When ordered Sn₀.₅Si₀.₅O₂(100) (P4̄2₁m) (8.9 Å thick layer) is calculated with LDA (remark: doubtful: it includes the strain energy of another functional's geometry), the surface energy per unit area is 1.49 J/m2.

When a nanosheet of BiSbI₆ is calculated with GGA-PBE (remark: doubtful: it includes the strain energy of another functional's geometry), the E_mix (reference: BiI₃ and SbI₃ sheets of the same type) is 0.124 meV atom⁻¹.

We ran MACE-MPA-0 (machine-learned potential) on the (110) surface of CoCuAl (F-43m) (9.8 Å film) and found that its surface energy per unit area is 0.26 J/m2.

We ran PET-OMat-S (machine-learned potential) on S incorporated on the As sublattice in B₃P₂As (Imm2) (1 of 5 replaced) and found that its ΔE_sub is 0.47 eV.

We ran GGA-PBEsol on a neutral O self-interstitial in theta-alumina (30-atom supercell, O-rich conditions) and found that its ΔE_f is 2.03 eV.

We ran GGA-PBEsol on sulvanite copper niobium selenide (P4̄3m) and found that its effective mass of electrons is 1.04 m0.

We ran GGA-PBE on Nb incorporated on the Zr sublattice in ordered Hf₀.₅Zr₀.₅ (P6̄m2) (biaxial ε_∥ = +2% on (0001), doping level 1/18) and found that its electronic DOS in a window of about ±0.4 eV centered on the Fermi energy is 0.981 states/eV per atom.

We ran rigid-ion Morse (force field) on ZrGeSi₄O₁₂ (C222) and found that its average volume per atom is 16.2 Å³ per atom.

When MoW₆(112̄0) (R3̄) (6.0 Å thick layer) is calculated with PW91 (remark: doubtful: it includes the strain energy of another functional's geometry), the surface energy per unit area is 3.74 J/m2.

We ran r²SCAN on A-type yttrium oxide(0001) (5.8 Å thick layer) (remark: doubtful: it includes the strain energy of another functional's geometry) and found that its surface energy per unit area is 0.86 J/m2. In experiments on Y2O3 (cubic, Ia-3), the mean surface energy is 1.66 J/m² (surface enthalpy).

When ZrHf₂C₃(001) (Immm) (19.6 Å thick layer) is calculated with GGA-PBE, the electronic DOS in a window of about ±0.2 eV centered on the Fermi energy is 0.275 states/eV per atom.

We ran HSE06@PBE on a nanosheet of ordered MoSSe₀.₅Te₀.₅ (Pm) (layer count 2) (remark: doubtful) and found that its E_vac − E_VBM is 4.52 eV.

We ran GGA-PBEsol on ordered Zr₀.₅Ti₀.₅Si₂(110) (F222) (4.3 Å thick layer) and found that its average nearest-neighbour interatomic distance is 2.461 Å, its height difference between the highest and lowest nuclei in the film is 2.994 Å and its closest atom–atom distance is 2.386 Å.

We ran r2SCAN+SOC on WCoP(001) (Pnma) (6.7 Å thick layer) (remark: doubtful: it includes the strain energy of another functional's geometry) and found that its surface energy per unit area is 2.60 J/m2.

When Ta₂HfC₃(001) (I4/mmm) (13.5 Å thick layer) is calculated with vdW-DF-cx, the workfunction is 3.81 eV.

We ran GGA-PBEsol on ferroelectric lithium niobate and found that its mass per unit volume is 4.667 g/cm3, its average nearest-neighbour interatomic distance is 1.916 Å, its lattice parameter a is 5.135 Å, its c is 13.82 Å and its average distance from Nb to its 6 nearest neighbors is 1.999 Å. When LiNbO3 (R3c) is measured, the density is 4.64 g/cm³ (trigonal 3m, single crystal) and a = 5.148, c = 13.863 Å (hexagonal axes).